First-principles data

formula; space group; theory; remark; result; lab value
C5H6ClNO5; P-1; HSE06 hybrid DFT; -; "theoretical direct gap Eg^dir 4.14 eV; theoretical Eg^SOC 4.01 eV"; -
Na1 O8 Pt1 S2; C2/m; r2SCAN meta-GGA; -; "theoretical direct gap Eg^dir 1.46 eV; theoretical Eg^SOC 1.33 eV"; -
spinel ZnFe2O4; -; GW (G0W0@r2SCAN); -; "theoretical direct gap Eg^dir 2.38 eV; theoretical Eg^SOC 2.38 eV; quasiparticle residue at the top of the valence band 0.74; Z factor at the conduction band edge 0.65"; smallest direct gap = 2.33 eV (spinel, ceramic, optical, partially inverted spinel, diffuse reflectance), band gap = 1.88 eV
Ca2Hf3S8; C2/m; r2SCAN meta-GGA; -; "theoretical direct gap Eg^dir 2.06 eV; theoretical Eg^SOC 1.89 eV"; -
Al3BC3; P63/mmc; HSE06 hybrid DFT; -; "theoretical direct gap Eg^dir 3.23 eV; theoretical Eg^SOC 2.62 eV"; -
Na5 Nd1 O16 W4; I41/a; HSE06 hybrid DFT; 4f levels left out; "theoretical direct gap Eg^dir 6.31 eV; theoretical Eg^SOC 6.24 eV; theoretical smallest same-k valence-to-conduction gap with SOC 6.24 eV"; -
Cr1 Mn1 O6 Tl1; C2; HSE06 hybrid DFT; -; "theoretical direct gap Eg^dir 1.32 eV; theoretical Eg^SOC 1.26 eV"; -
Cs3 O8 P2 Pm1; P-3m1; r2SCAN meta-GGA; 4f levels left out; theoretical direct gap Eg^dir 5.47 eV; -